Calculated properties

[PET-OMat-S (machine-learned potential)] SnBiSbTe4 in C2/m, neutral tellurium on the tin site, 42-atom cell, from the pure elements (remark: doubtful: it includes the strain energy of another functional's geometry): defect formation energy = 1.19 eV
[revTPSS] MgCu2-type BaPd2, neutral nitrogen at an interstitial site, 24-atom cell, Pd-rich (remark: doubtful: it includes the strain energy of another functional's geometry): defect formation energy = 1.27 eV
[r²SCAN] ThCr2Si2-type BaRu2As2, neutral barium vacancy, 25-atom cell, from the pure elements (remark: doubtful: it includes the strain energy of another functional's geometry): defect formation energy = 3.43 eV
[PBE] MgZn2O3 in P2/m, neutral hydrogen at an interstitial site, 48-atom cell, from the pure elements: defect formation energy = 1.91 eV
[PBEsol] SrInSn in P63/mmc, neutral Sr vacancy (next to 6 Sn), 36-atom cell, from the pure elements: defect formation energy = 2.66 eV
[vdW-DF2] HgTaO3 in Pm-3m, neutral tantalum vacancy, 40-atom cell, from the pure elements (remark: doubtful: it includes the strain energy of another functional's geometry): defect formation energy = 7.56 eV
[SevenNet-l3i5 (machine-learned potential)] chromium phosphorus tetrasulfide (CrPS4) in C2/m, neutral phosphorus on the chromium site, 36-atom cell, from the pure elements (remark: doubtful: it includes the strain energy of another functional's geometry): defect formation energy = 2.58 eV
[r²SCAN] ordered Ta0.8Nb0.2C in R-3m, neutral niobium vacancy, 40-atom cell, from the pure elements (remark: doubtful: it includes the strain energy of another functional's geometry): defect formation energy = 3.80 eV
[PBE+D3(BJ)] wurtzite cadmium(II) telluride, neutral tellurium vacancy, 36-atom cell, Te-rich (remark: doubtful: it includes the strain energy of another functional's geometry): defect formation energy = 2.36 eV
[PET-OMat-S (machine-learned potential)] TiPdGe in P31m, neutral Ti vacancy, 27-atom cell, from the pure elements: defect formation energy = 2.03 eV
[r²SCAN+D3(BJ)] cinnabar-type mercury monoxide, neutral mercury interstitial, 24-atom cell, O-rich: defect formation energy = 3.80 eV
[SevenNet-l3i5 (machine-learned potential)] TiTaSi4 in F222, neutral tantalum vacancy, 48-atom cell, from the pure elements: defect formation energy = 3.05 eV
[PBEsol] RbZn4As3 in P4/mmm, neutral As vacancy (8-fold site), 32-atom cell, from the pure elements: defect formation energy = 1.44 eV
[PBEsol] AlBN2 in P3m1, neutral boron on the aluminum site (site 2 of 2), under -2% of biaxial strain in the (0001) plane (on the ordered crystal's own axes), 32-atom cell, from the pure elements: defect formation energy = -0.30 eV
[MACE-MPA-0 (machine-learned potential)] PtTe2 in P-3m1, neutral Te vacancy, 27-atom cell, Pt-rich (remark: doubtful: it includes the strain energy of another functional's geometry): defect formation energy = 0.94 eV
[PET-OMat-S (machine-learned potential)] AlB5N6 in Cm, neutral N vacancy (site 6 of 6), 36-atom cell, from the pure elements (remark: doubtful: it includes the strain energy of another functional's geometry): defect formation energy = 5.80 eV
[WC] PbSnSTe in R3m, neutral tellurium on the tin site, 28-atom cell, from the pure elements (remark: doubtful: it includes the strain energy of another functional's geometry): defect formation energy = 1.73 eV
[r²SCAN+D3(BJ)] ordered SnS0.5Se1.5 in P3m1, neutral sulfur on the tin site (next to 6 Se), 24-atom cell, from the pure elements (remark: doubtful: it includes the strain energy of another functional's geometry): defect formation energy = 2.61 eV
[PBE] ordered W0.5Mo0.5 in Imma, neutral tungsten on the molybdenum site, 36-atom cell, W-rich: defect formation energy = 0.01 eV
[SevenNet-l3i5 (machine-learned potential)] Nb4CN3 in Cm, neutral niobium vacancy (next to 3 C and 3 N), 24-atom cell, from the pure elements: defect formation energy = 4.06 eV
[PBEsol] SnGeBi4Se4Te4, neutral Sn-on-Bi antisite (site 2 of 4) in a sheet, 28-atom cell, from the pure elements: defect formation energy = -0.10 eV
[MACE-MPA-0 (machine-learned potential)] bridgmanite (MgSiO3) in Pnma, neutral Si-on-Mg antisite, 40-atom cell, from the pure elements: defect formation energy = 4.70 eV
[optB88-vdW] molybdenum mononitride (MoN) in P6_3/mmc, neutral nitrogen vacancy, under -0.8% of biaxial strain in the (0001) plane, 32-atom cell, Mo-rich (remark: doubtful: it includes the strain energy of another functional's geometry): defect formation energy = 0.34 eV
[TPSS] W2Mo2Ge3Si5 in Pm, neutral Ge-on-Mo antisite (next to 3 Ge and 7 Si), 24-atom cell, from the pure elements (remark: doubtful: it includes the strain energy of another functional's geometry): defect formation energy = 5.18 eV